DFT results

Q: What does r2SCAN + transition-state theory give for an O vacancy in amorphous InGaZnO4 of low density (4.75 g/cm³) (mean over samples) (remark: a learned potential made the glass; not checked against measurements)?
A: The Arrhenius activation energy of the defect diffusivity (q = +2, 100–400 °C) is 1.52 eV.